When LaInCu2O4 (No. 164) is calculated with SevenNet-l3i5+D3(BJ) (machine-learned potential), the ΔEf is -1.66 eV atom⁻¹. We ran r²SCAN on LuScTa2O8 (No. 3) and found that its shear modulus (VRH average) is 70.37 GPa, its Hill Young's modulus EH is 185.7 GPa, its maximum zone-centre vibrational frequency of the computational cell is 827.5 cm-1, its ScTaO4–LuTaO4 mixing energy (P2/c endmembers as reference) is 9.717 meV per atom, its ν (Hill average) is 0.319 and its longitudinal acoustic velocity (polycrystalline average) is 5.720 km s⁻¹.